{"compound": "Li2PdH3", "space_group": "No. 65", "method": "r²SCAN", "ΔEf [eV per atom]": -0.39}
{"compound": "Cu2MgTiO4", "space_group": "No. 10", "method": "r²SCAN+U", "ΔEf [eV per atom]": -2.23}
{"compound": "Lu2AsTe", "space_group": "P63/mmc", "method": "r²SCAN+rVV10", "ΔEf [eV per atom]": -1.61}
{"compound": "Al10As4S9", "space_group": "P63", "method": "r²SCAN+rVV10", "ΔEf [eV per atom]": -0.99}
{"compound": "HfTa13C7", "space_group": "No. 143", "method": "r²SCAN", "ΔEf [eV per atom]": -0.70}
{"compound": "BaTiHO2", "space_group": "No. 127", "method": "r²SCAN", "ΔEf [eV per atom]": -2.46}
{"compound": "Fe2O(PO4)", "space_group": "No. 15", "method": "r²SCAN+U", "ΔEf [eV per atom]": -2.08}
{"compound": "CsCo4As4", "space_group": "Cmmm", "method": "r²SCAN", "ΔEf [eV per atom]": -0.27}
{"compound": "Zn2Al7Zr21N33", "space_group": "No. 8", "method": "r²SCAN", "ΔEf [eV per atom]": -1.68}
{"compound": "HfTiNb2O6N2", "space_group": "No. 2", "method": "r²SCAN", "ΔEf [eV per atom]": -2.73}
{"compound": "Sc4NiIr2", "space_group": "No. 166", "method": "r²SCAN", "ΔEf [eV per atom]": -0.86}
{"compound": "Ag3GeF7", "space_group": "No. 8", "method": "r²SCAN", "ΔEf [eV per atom]": -1.86}
{"compound": "Tl2In2GaPb5", "space_group": "No. 123", "method": "PBEsol", "ΔEf [eV per atom]": 0.01}
{"compound": "Li4LuSc3C2O4", "space_group": "R3m", "method": "r²SCAN", "ΔEf [eV per atom]": -2.03}
{"compound": "GaTiTaO6", "space_group": "P42nm", "method": "HSE06", "ΔEf [eV per atom]": -2.73}
{"compound": "CdTe2", "space_group": "R-3m", "method": "r²SCAN+rVV10", "ΔEf [eV per atom]": -0.18}